Q: What does rev-vdW-DF2 give for D023 ZrAl3 in I4/mmm?
A: The density of states within about 0.4 eV of the Fermi level is 0.270 states/eV per atom.

Task: estimate the r2SCAN meta-GGA result for a neutral In vacancy in In2Ga5P7 in Imm2 (28-atom cell, from the pure elements).
Answer: defect formation energy 4.4 eV